Ca2PdSi (Amm2); HSE; DOS within ~0.2 eV of E_F 0.416 states/eV per atom; mean Fermi velocity ⟨v_F⟩ 4.933 10⁵ m/s
lanthanum gallium nitride La₄Ga₂N (I4/mmm, #139); r²SCAN; cell volume per atom 28.2 Å3/atom